First-principles data

SrCu (P63/mmc), Zn substituting for Cu (site 2 of 2), 1 in 16 / GGA-PBEsol / substitution energy E_sub: -0.2 eV
rhombohedral VTa2NbC4 (R3m) / HSE / N(E) within ~0.2 eV of EF: 0.318 states/eV per atom
monoclinic Pt2AuAg8 (C2/m) / PET-OMAD-S (machine-learned potential) / E_f: 0.0 eV/atom
rhombohedral Na5HCl4 (R-3m), (11-20) face, 3.9 Å thin film / GGA-PBEsol / ionisation energy: 5.0 eV
orthorhombic Ni2AgCu5 (Pmm2), (1 1 0) face, 8.3 Å thin film / GAM / N(E) within ~0.2 eV of EF: 0.528 states/eV per atom
stannite Cu2CdSiTe4, Ge incorporated on the Cd sublattice, substituted fraction x = 1/4 / LDA (remark: doubtful: it includes the strain energy of another functional's geometry) / substitution energy E_sub: 1.5 eV
monoclinic Zn6S5Te (C2), (1 0 0) face, 5.8 Å thin film / GGA-PBEsol / calculated minimum vertical band gap: 1.813 eV
cubic YbHg (Pm-3m) / HSE12s / N(E) within ~0.4 eV of EF: 0.444 states/eV per atom
tetragonal La2Au4GaSi3 (P-4m2), neutral La vacancy, 30-atom supercell, referenced to the pure elements / GGA-PBEsol / E_form: 4.5 eV
hexagonal Ba5Ca (P-62m), (10-10) face, 12.8 Å thin film / HSE12s (remark: doubtful: the cells may differ in a second way, such as a distortion that only some of them made, so their differences needn't come from the stated change) / N(E) within ~0.2 eV of EF: 1.514 states/eV per atom
rhombohedral Ni2AuSn4 (R-3m), (11-20) face, 8.4 Å thin film / HSEsol / work function: 4.7 eV
tetragonal Fe4Pt4Ni (I4/mmm) / BEEF-vdW / calculated Eg: 0.0 eV
orthorhombic Pt2Cu3Zn3 (Pmmm) / HSE / N(E) within ~0.4 eV of EF: 0.239 states/eV per atom
trigonal Zn2Al7 (P-31m) / HISS / N(E) within ~0.2 eV of EF: 0.288 states/eV per atom
trigonal Co2PtTe6 (P-31m), (11-20) face, 10.0 Å thin film / HSE / calculated Eg: 0.0 eV
monoclinic TiVO3 (P2_1/m), (0 1 0) face, 10.1 Å thin film / r²SCAN (remark: doubtful) / magnetization M: 0.1 μ_B/atom
Sr3InO (Pm-3m), Ga substituting for In, 1 in 8 / HSE / substitution energy E_sub: 0.4 eV
Ti5WGe2Si2 (Cmmm), (100) surface, 7.1 Å film / r2SCAN+SOC / surface energy σ: 1.9 J/m2
Mn2FeB2 (P4/mbm), S substituting for B, 25% S / MGGAC / N(E) within ~0.4 eV of EF: 0.396 states/eV per atom / spin polarization around the Fermi energy: -1.59 % / total spin moment ms of the cell: 16.28 Bohr magnetons / max. atomic spin moment ms: 3.258 Bohr magnetons
monoclinic Nb5In2 (C2/m), (1 0 0) face, 14.9 Å thin film / r2SCAN+SOC / calculated Eg: 0.0 eV
tetragonal MnAu4Ag (P4/mmm), (1 0 1) face, 12.5 Å thin film / r²SCAN (remark: not the ground state) / work function: 4.7 eV
Hf2SnS5Se, neutral Hf vacancy (next to 6 S) in a sheet, supercell of 27 atoms / HSEsol (remark: doubtful) / ionisation energy: 6.8 eV
Sc6CN2 (C2/m), (100) surface, 20.6 Å film / r²SCAN / calculated Eg: 0.0 eV
CdCN2 (I-42d), (110) surface, 6.9 Å film / LDA / conduction band minimum below the vacuum level: 3.8 eV